Calculated properties

Calculations on the third transition state in the aqueous cleavage of the Si-Si bond of SiH2(OH)-Si(SiH3)3 (a cluster model of silicon) by F⁻ (3 further explicit waters, etchant at 1 mol/L, associative path; at this point: H transfer) with B3LYP-D4/C-PCM yield a r(Si–Si_leaving) of 4.091 Å and an imaginary frequency (absolute value) of 1314 1/cm.

Calculations on the second intermediate in the aqueous cleavage of the Si-Si bond of SiF2-Si on an edge of a ten-atom cage cut from silicon and capped with H, as on a (100) face (a cluster model of silicon) by F⁻ (3 further explicit waters, etchant at 1 mol/L, associative path; at this point: with the bond broken and a new group on the center) with B3LYP-D4/C-PCM yield a r(Si–Si_leaving) of 4.306 Å, a Si-O bond length (entering group) of 1.869 Å and a ∠(new bond, bond to LG) of 43 deg.

With B3LYP-D4/C-PCM, we obtain for the second intermediate in the aqueous cleavage of the Si-Si bond of SiH3-SiH3 (a cluster model of silicon) by F⁻ (3 further explicit waters, etchant at 1 mol/L, associative path; at this point: with the bond broken and a new group on the center) a r(Si–Si_leaving) of 3.552 Å, a Si-F bond length (entering group) of 1.648 Å and a ∠(new bond, bond to LG) of 162 deg.

With B3LYP-D4/C-PCM, we obtain for the first transition state in the aqueous oxidation of the Si-Si bond of SiH2-SiH2 in the ring SiH2(SiH2)4 (a cluster model of amorphous silicon) by HO2⁻ (3 further explicit waters, etchant at 1 mol/L, multistep oxidation; at this point: Si-O forms) a r(Si–Si_leaving) of 2.346 Å, an imaginary frequency (absolute value) of 73 1/cm, a Si···O distance for the bond being formed of 2.363 Å and an angle between the forming bond and the leaving-group bond of 84 deg.

Calculations on the first intermediate in the aqueous cleavage of the Si-Si bond of SiH(OSiH3)(SiH3)-SiH3 (a cluster model of silicon's native oxide) by F⁻ (3 further explicit waters, etchant at 1 mol/L, associative path; at this point: adduct) with B3LYP-D4/C-PCM yield a r(Si–Si_leaving) of 2.343 Å, a Si-F bond length (entering group) of 2.357 Å and a ∠(new bond, bond to LG) of 76 deg.

With B3LYP-D4/C-PCM, we obtain for the first transition state in the aqueous oxidation of the Si-Si bond of Si(SiH3)2(OH)-SiH3 (a cluster model of silicon) by ClO⁻ (3 further explicit waters, etchant at 1 mol/L, multistep oxidation; at this point: Si-O forms) a r(Si–Si_leaving) of 2.348 Å and an imaginary frequency (absolute value) of 56 1/cm.

Calculations on the first transition state in the aqueous cleavage of the Si-Si bond of SiH2(SiH3)-SiH3 (a cluster model of silicon) by water (helped by NH3) (3 further explicit waters, etchant at 1 mol/L, associative path; at this point: Si-O forms) with B3LYP-D4/C-PCM yield a r(Si–Si_leaving) of 2.348 Å, an imaginary frequency (absolute value) of 56 1/cm, a Si···O distance for the bond being formed of 2.092 Å and an angle between the forming bond and the leaving-group bond of 86 deg.

Calculations on the intermediate in the aqueous oxidation of the Si-Si bond of SiH3-SiH3 (a cluster model of silicon) by H2O2 (3 further explicit waters, etchant at 1 mol/L, multistep oxidation; at this point: adduct) with B3LYP-D4/C-PCM yield a r(Si–Si_leaving) of 2.347 Å, a Si-O bond length (entering group) of 2.096 Å and a ∠(new bond, bond to LG) of 90 deg.